orthorhombic CsRbPb2I6 in No. 31
functional: LDA
E_form: -1.32 eV per atom

hexagonal NaBeP in No. 194
functional: AK13
computed E_g: 2.62 eV

BaV2PdO8 in P-3, +1% biaxial strain in the (11-20) plane
functional: GGA-PBEsol
remark: without LO-TO splitting
top zone-centre optical mode: 928 cm⁻¹

orthorhombic SrN6 in No. 70, at p = 5 GPa
functional: GGA-PBEsol
average volume per atom: 13.2 Å³ per atom

ZrTiMo2N2 in Pm
functional: WC
remark: doubtful: it includes the strain energy of another functional's geometry
E_form: -1.10 eV per atom

tetragonal Zr3Ti2Cu in No. 123
functional: MACE-MPA-0 (machine-learned potential)
maximum phonon frequency at Γ (simulation cell): 192.3 cm⁻¹

rhombohedral SbInF6 in No. 148
functional: GGA-PBEsol
E_form: -2.36 eV per atom

monoclinic Zr3TiSe2Te6 in No. 10, (001) biaxial strain, ε_∥ = +2%, ε_⊥ = 0
functional: HSE06+D3(BJ)
computed E_g: 0.00 eV

trigonal SrNi2As2 in No. 164
functional: GGA-PBEsol
average volume per atom: 18.7 Å³ per atom

triclinic CaMg2ZnBi2N6 in No. 1
functional: r²SCAN
mean nearest-neighbour (NN) distance of zinc for a coordination number of 4: 2.084 Å

monoclinic Ba4Pd3PtTe4 in No. 5
functional: HSE
E_form: -1.43 eV per atom

MgSc2In3 in P2/m
functional: HSE
average volume per atom: 22.3 Å³ per atom

CaZrIr2 in P4/mmm
functional: MS0
average volume per atom: 18.8 Å³ per atom

orthorhombic Pt3HgO6 in No. 65
functional: r²SCAN
average volume per atom: 11.9 Å³ per atom

C11b Cr2Al, [100] axis strained by +2%, remaining dimensions unchanged
functional: GGA-PBEsol
remark: without LO-TO splitting
top zone-centre optical mode: 387 cm⁻¹

tetragonal Mg4Bi2O in No. 139
functional: MACE-MPA-0 (machine-learned potential)
lowest q = 0 optical phonon frequency ν_opt (minus sign if imaginary): 54.74 cm⁻¹

CuHf3N4 in Pm-3m
functional: LDA
E_form: -1.88 eV per atom

triclinic La5YSc2O12 in No. 1
functional: r²SCAN
E_form: -3.74 eV per atom

monoclinic Ba2Bi2O2S3 in No. 12
functional: MACE-MPA-0 (machine-learned potential)
isotropic shear modulus μ (Hill approximation): 20.50 GPa
Young's modulus (Voigt–Reuss–Hill average): 52.08 GPa
ν_H: 0.270
polycrystalline longitudinal sound velocity: 3.331 km/s
polycrystalline shear wave velocity: 1.869 km/s
Debye temperature from elastic constants: 209.6 K

tetragonal MgHgSi2As4 in No. 82
functional: AM05
average volume per atom: 23.7 Å³ per atom

wolframite-type gallium orthotantalate
functional: LDA
remark: doubtful
harmonic average of the effective mass of holes over crystal directions: 2.025 m0

orthorhombic ordered In0.8Al0.2As in No. 44
functional: SG4
remark: doubtful: the gap is so narrow that the bands may be crossed or inverted
computed E_g: 0.05 eV

YScAu2O6 in P2/m
functional: evGW0@r2SCAN
computed E_g: 2.17 eV

tetragonal ordered Hf0.5Zr0.5H2 in No. 123
functional: GGA-PBEsol
bulk modulus B: 149 GPa